Simulation summary

With HSE06 (partly with r2SCAN force constants) + Boltzmann transport (3- and 4-phonon and isotope scattering), we obtain for β-Ga2O3 [C2/m] (300 K, relaxation-time approximation) a MFP below which phonons contribute 10% of the lattice thermal conductivity of 4.8 nm, a MFP below which phonons contribute 50% of the lattice thermal conductivity of 75 nm and a MFP below which phonons contribute 90% of the lattice thermal conductivity of 780 nm.